DFT results

At the r²SCAN level, B5PAs2Sb2 [I-4m2] shows a transverse speed of sound in a polycrystal of 4.699 km/s and an elastic Debye temperature of 623.7 K.
At the PET-OMat-S (machine-learned potential) level, LaY2In3Se6 [C2/c] shows a transverse speed of sound in a polycrystal of 1.945 km/s and an elastic Debye temperature of 207.1 K.